{"compound": "Mo(110) with 3.6 Cl per nm² on its terrace", "system": "etch step *MoOCl2 + *Cl → MoOCl3(g) (the Mo is an adatom, and takes Cl from the terrace), 1.12 nm² cell", "method": "rev-vdW-DF2//r²SCAN+rVV10", "remark": "not checked against measurements; a structure isn't fully relaxed", "reaction energy (to the adsorbed product in its lowest form found) [eV]": 0.45}
{"compound": "unpassivated W(110) surface", "system": "reaction MoF6 → MoF5* + F* (dissociative adsorption), in-plane supercell area 1.13 nm²", "method": "RPBE//r²SCAN+rVV10", "remark": "not checked against measurements", "reaction energy (from the separated reactants to the product, at the best site found) [eV]": -2.97}
{"compound": "dissociation of adsorbed CH₂CH into adsorbed C₂H₂ and H on Ru(101̄1)", "method": "r²SCAN+rVV10//rev-vdW-DF2", "remark": "not checked against measurements", "reaction energy (each species adsorbed separately) [eV]": -0.77}
{"compound": "bare TiSi₂(001) in the C54 phase", "system": "reaction Ru(chd)(CO)3 → Ru(chd)(CO)2* + CO* (with further changes of bonds; Ru(chd)(CO)3 = tricarbonyl(1,3-cyclohexadiene)ruthenium), in-plane cell area 1.57 nm²", "method": "RPBE//r²SCAN+rVV10", "remark": "not checked against measurements; other bonds change too; the slab has a lower form", "reaction energy (from the separated reactants to the adsorbed products) [eV]": -0.75}
{"compound": "amorphous SiO₂ surface with an OH density of 4.1 nm⁻²", "system": "reaction O-H* + O-Hf(OH)3* → (O)2Hf(OH)2* + H2O (condensation; following O-H* + HfCl4 → O-HfCl3* + HCl and then O-HfCl3* + H2O → O-HfCl2(OH)* + HCl and then O-HfCl2(OH)* + H2O → O-HfCl(OH)2* + HCl and then O-HfCl(OH)2* + H2O → O-Hf(OH)3* + HCl; the grafted Hf is bonded to one O and one OH of the surface), in-plane supercell area 1.45 nm²", "method": "RPBE//r²SCAN+rVV10", "remark": "not checked against measurements; may be largely strain; one patch of a glass that a learned potential made", "reaction energy (to the separated products) [eV]": 0.37, "reaction energy (to the adsorbed products, before desorption) [eV]": 0.35, "desorption energy of the gaseous product [eV]": 0.02}
{"compound": "Si(111), with one H on each top Si atom", "system": "etch step (*Si)SiHCl2 + H(g) → *Si• + SiH2Cl2(g) (H• breaking the last Si-Si back bond), 1.15 nm² cell", "method": "HSE06-D3(BJ)//r²SCAN+rVV10 with a ωB97M-V cluster correction", "remark": "not checked against measurements", "reaction energy (from the separated reactants to the separated products) [eV]": -0.81, "reaction energy (from the separated reactants to the adsorbed products, before desorption) [eV]": -1.17, "desorption energy of the gaseous product [eV]": 0.36}
{"compound": "acac* → CH₃C(O)CHC(CH₂)O* + H* on Al/Sc-terminated Al₃Sc(111)", "system": "acac: acetylacetonate", "method": "optB88-vdW//rev-vdW-DF2", "remark": "not checked against measurements", "reaction energy (each species adsorbed separately) [eV]": -0.10}
{"compound": "surface reaction CCCCC_ads → CCC_ads + C2_ads over Rh(111)", "method": "optB88-vdW//rev-vdW-DF2", "remark": "not checked against measurements", "reaction energy (each species adsorbed separately) [eV]": 0.23}
{"compound": "surface reaction SiCl₂CH₃_ads → CH₃_ads + SiCl₂_ads over Cu(111)", "method": "r²SCAN+rVV10//rev-vdW-DF2", "remark": "not checked against measurements", "reaction energy (each species adsorbed separately) [eV]": 0.86}
{"compound": "CH₃CHCCCH₂* → CH₃CCCCH₂* + H* on Ru/Si-terminated RuSi(110) with the CsCl structure", "method": "r²SCAN+rVV10//rev-vdW-DF2", "remark": "not checked against measurements", "reaction energy (each species adsorbed separately) [eV]": 0.97}
{"compound": "amorphous HfO2 with 6.7 OH per nm²", "system": "reaction [C6H6N]* + Hf(MeCp)2Me2 → Me* + [C6H6N]Hf(MeCp)2Me (Hf(MeCp)2Me2 = dimethylbis(methylcyclopentadienyl)hafnium) at a full inhibitor layer of aniline (bound by aniline + OH* → C6H6N* + H2O; 4.2 per nm²), 1.19 nm² cell", "method": "rev-vdW-DF2//r²SCAN+rVV10", "remark": "not checked against measurements; one patch of a glass that a learned potential made", "reaction energy (from the separated reactants to the adsorbed products) [eV]": -0.65, "reaction energy (from the separated reactants to the separated products) [eV]": 0.42}
{"compound": "the reaction cod* → cyclo[CCH2CH2CHCHCH2CH2CH]* + H* on Al-terminated θ-CuAl2(001)", "system": "cod: 1,5-cyclooctadiene", "method": "RPBE//rev-vdW-DF2", "remark": "not checked against measurements", "reaction energy (each species adsorbed separately) [eV]": 0.46}
{"compound": "elementary step CH₂NH* + * → CH₂N* + H* on CoSi₂(111) with Si termination", "method": "optB88-vdW//rev-vdW-DF2", "remark": "not checked against measurements", "reaction energy (each species adsorbed separately) [eV]": 0.15}
{"compound": "otherwise H-covered 4H-SiC(000-1)", "system": "reaction SiH3* → SiH2* + H* (decomposition of an adsorbed fragment; the group's H moves to a surface C atom that is two bonds from its site) at two neighbouring top atoms (C-SiH3 and bare C), 0.98 nm² cell", "method": "rev-vdW-DF2//r²SCAN+rVV10", "remark": "not checked against measurements", "reaction energy [eV]": -0.48}
{"compound": "amorphous Ta₂O₅ surface with an OH density of 4.7 nm⁻²", "system": "reaction [C4H9O3P]H* + Hf(NMe2)4 → [C4H9O3P]Hf(NMe2)3* + HNMe2 (Hf(NMe2)4 = tetrakis(dimethylamido)hafnium) at a full inhibitor layer of butylphosphonic acid (bound by BuPO3H2 + OH* → PC4H10O3* + H2O; 4.7 per nm²), in-plane cell area 1.27 nm²", "method": "HSE06-D3(BJ)//r²SCAN+rVV10", "remark": "not checked against measurements; one patch of a glass that a learned potential made; the separated products may be too high; the slab has a lower form", "reaction energy (from the separated reactants to the separated products) [eV]": 0.21}
{"compound": "the reaction Ir(acac)* → Ir* + acac* on Ir(211)", "system": "acac: acetylacetonate", "method": "rev-vdW-DF2", "remark": "this method puts whole depositions too far uphill", "reaction energy (each species adsorbed separately) [eV]": -0.15}
{"compound": "reaction Ru(tmm)* → Ru* + tmm* on Al-terminated RuAl(100)", "system": "tmm: trimethylenemethane", "method": "optB88-vdW//rev-vdW-DF2", "remark": "this method puts whole depositions too far uphill", "reaction energy (each species adsorbed separately) [eV]": -0.08}
{"compound": "formation of Al(N(CH₃)₂)2F* and TaF₄* from Al(N(CH₃)₂)2* and TaF₅* on the Al termination of Al₃Ta(110)", "method": "optB88-vdW//rev-vdW-DF2", "remark": "this method puts whole depositions too far uphill", "reaction energy (each species adsorbed separately) [eV]": -0.91}